Calculations on K8HfMo6O24 (P21/c) with r2SCAN meta-GGA yield an E_f of -2.39 eV/atom.
With r2SCAN+rVV10, we obtain for hexagonal CsZr4N5 (P63/mmc) an E_f of -1.71 eV/atom.
Calculations on monoclinic LiMg2NiO4 (C2/m) with r2SCAN+U yield an E_f of -2.28 eV/atom.
Calculations on ScAs5O14 (P21) with r2SCAN meta-GGA yield an E_f of -1.55 eV/atom.
Calculations on orthorhombic ZrPdAgAu (Pmn21) with r2SCAN meta-GGA yield an E_f of -0.51 eV/atom.
With r2SCAN meta-GGA, we obtain for cubic Rb2Pb2O3 (I213) an E_f of -1.40 eV/atom.
Calculations on HoPdGa2 (Cmcm) with r2SCAN meta-GGA yield an E_f of -0.86 eV/atom.
Calculations on triclinic NiSc3O6 (P-1) with r2SCAN meta-GGA yield an E_f of -3.13 eV/atom.
Experiment gives TiNi3 (hexagonal, P63/mmc) a formation enthalpy of -33.5 kcal/mol (298 K). Calculations on gamma′-TiNi3 with r2SCAN meta-GGA yield an E_f of -0.45 eV/atom.
With r2SCAN meta-GGA, we obtain for tetragonal SrMg2Ni9 (P4/mbm) an E_f of -0.08 eV/atom.
With r2SCAN meta-GGA, we obtain for monoclinic SmEr3S6 (P21/m) an E_f of -2.42 eV/atom.
With r2SCAN+rVV10, we obtain for rhombohedral K2Y3Cu4Sn4 (R-3m) an E_f of -0.47 eV/atom.
Calculations on orthorhombic AuSnO4 (Cmmm) with r2SCAN meta-GGA yield an E_f of -0.80 eV/atom.
With r2SCAN meta-GGA, we obtain for Zr(CO3)(OH)2 (P21) an E_f of -1.99 eV/atom.
With r2SCAN+rVV10, we obtain for orthorhombic La2HfTe4S (Pbam) an E_f of -1.66 eV/atom.
With r2SCAN meta-GGA, we obtain for triclinic CdSe3I2 (P-1) an E_f of -0.33 eV/atom.
With HSE06 hybrid DFT, we obtain for Sr5CaSi2O10 (P21) an E_f of -3.04 eV/atom.
With r2SCAN+rVV10, we obtain for Rb3Mg3CH3Cl8 (Pmm2) an E_f of -1.75 eV/atom.
With r2SCAN meta-GGA, we obtain for rhombohedral Rb6K2Na3InAl4F24 (R-3m) an E_f of -3.36 eV/atom.
Calculations on orthorhombic Ba2AgO3 (Immm) with r2SCAN+rVV10 yield an E_f of -2.11 eV/atom.
With r2SCAN+rVV10, we obtain for rhombohedral Ba3Cd2As2S2 (R-3m) an E_f of -1.53 eV/atom.
Calculations on monoclinic Ba8Ta14WTcO48 (C2) with r2SCAN meta-GGA yield an E_f of -3.15 eV/atom.
Calculations on tetragonal TaPd2Pt (I4/mmm) with DFT-LDA yield an E_f of -0.62 eV/atom.
Calculations on tetragonal CaTi4SiN3 (P4/nmm) with r2SCAN meta-GGA yield an E_f of -1.49 eV/atom.